{"formula": "SnGa2Sc5", "sg": "#69", "case": "neutral vacancy on the Sn sublattice (V(Sn)), supercell of 32 atoms", "xc": "r2SCAN+SOC", "density of states within about 0.4 eV of the Fermi level [states/eV per atom]": 1.024}
{"formula": "GaPtRh6", "sg": "#12", "case": "neutral Ga on the Rh site (Ga(Rh)) (next to 2 Ga, 2 Pt and 8 Rh), supercell of 32 atoms", "xc": "DFT (PBEsol)", "density of states within about 0.4 eV of the Fermi level [states/eV per atom]": 1.137}
{"formula": "La2AsSe", "sg": "#59", "case": "neutral vacancy on the La sublattice (V(La)) (next to 2 As and 4 Se), supercell of 32 atoms", "xc": "DFT (PBEsol)", "density of states within about 0.4 eV of the Fermi level [states/eV per atom]": 0.326}
{"formula": "Y6SbP2S3", "sg": "#2", "case": "S-site Cl (Cl(S)) (site 2 of 2), site fraction 1/9", "xc": "DFT (PBEsol)", "density of states within about 0.4 eV of the Fermi level [states/eV per atom]": 0.333}
{"formula": "AlLa2Si", "sg": "#26", "case": "neutral vacancy on the Al sublattice (V(Al)), supercell of 32 atoms", "xc": "DFT (PBEsol)", "density of states within about 0.4 eV of the Fermi level [states/eV per atom]": 0.960}
{"formula": "Zr3Hf2Sb3", "sg": "#193", "xc": "r2SCAN meta-GGA", "density of states within about 0.4 eV of the Fermi level [states/eV per atom]": 0.789}
{"formula": "LaPo", "sg": "Fm-3m", "xc": "DFT (PBEsol)", "density of states within about 0.4 eV of the Fermi level [states/eV per atom]": 0.765}
{"formula": "PtRh2Y", "sg": "#12", "case": "neutral vacancy on the Y sublattice (V(Y)) (20-fold site), supercell of 36 atoms", "xc": "rev-vdW-DF2", "density of states within about 0.4 eV of the Fermi level [states/eV per atom]": 0.809}
{"formula": "Ag2MnSnS4", "sg": "I-42m", "xc": "DFT (PBEsol)", "density of states within about 0.4 eV of the Fermi level [states/eV per atom]": 0.152, "spin polarisation near the Fermi level [%]": 47.37, "largest spin moment on one atom [μB]": 4.034}
{"formula": "BiSnIn", "sg": "#216", "xc": "r2SCAN meta-GGA", "remark": "doubtful", "density of states within about 0.4 eV of the Fermi level [states/eV per atom]": 0.290}
{"formula": "AlPd", "sg": "#198", "case": "Al-site Ga (Ga(Al)), site fraction 1/16", "xc": "DFT-LDA", "density of states within about 0.4 eV of the Fermi level [states/eV per atom]": 0.275}
{"formula": "Ga2B3N3As2", "sg": "Cm", "case": "Ge substituting for As (3-fold site), 25% Ge", "xc": "HSE06 hybrid DFT", "density of states within about 0.4 eV of the Fermi level [states/eV per atom]": 0.032}
{"formula": "Au4Pd3Y", "sg": "#12", "case": "neutral Y on the Pd site (Y(Pd)) (next to 8 Au and 4 Pd), supercell of 32 atoms", "xc": "HSE06 hybrid DFT", "density of states within about 0.4 eV of the Fermi level [states/eV per atom]": 0.320}
{"formula": "MgSc4Ag5", "sg": "P4/mmm", "case": "Zr substituting for Sc (site 2 of 2), 1 in 16", "xc": "DFT (PBEsol)", "density of states within about 0.4 eV of the Fermi level [states/eV per atom]": 0.892}
{"formula": "V4PS8", "sg": "#216", "xc": "DFT (PBEsol)", "density of states within about 0.4 eV of the Fermi level [states/eV per atom]": 0.652, "spin polarisation near the Fermi level [%]": -1.00, "largest spin moment on one atom [μB]": 0.158}
{"formula": "Cu3Pt2Co3", "sg": "#47", "xc": "GAM", "density of states within about 0.4 eV of the Fermi level [states/eV per atom]": 1.094, "spin polarisation near the Fermi level [%]": -78.23, "largest spin moment on one atom [μB]": 1.965}